First-principles data

reaction Al(hfac)(CH3)2* → Al(CH3)2* + hfac* on Rh(111), hfac: hexafluoroacetylacetonate; harmonic transition-state theory on optB88-vdW//rev-vdW-DF2 (remark: the same calculation in rev-vdW-DF2 missed its lab check on barriers; a bond is so stretched that an adsorbate may be little more than its pieces; DFT didn't follow the whole path); log10 k_fwd (s⁻¹) at 200 °C 2.7; log10 k_fwd (s⁻¹) at 300 °C 4.7; log10 k_fwd (s⁻¹) at 400 °C 6.1
*CH₂CH + *O → *CH₂C + *OH on Mo(321); harmonic transition-state theory on RPBE//rev-vdW-DF2; log10 of the forward rate coefficient in s⁻¹ per surface site at 200 °C, for unit coverages of the reactants 1.8; log10 of the forward rate coefficient in s⁻¹ per surface site at 300 °C, for unit coverages of the reactants 3.8; log10 of the forward rate coefficient in s⁻¹ per surface site at 400 °C, for unit coverages of the reactants 5.2; log₁₀(k_−1/s⁻¹), reverse step, per site with θ = 1 for each reacting adsorbate, T = 300 °C 4.3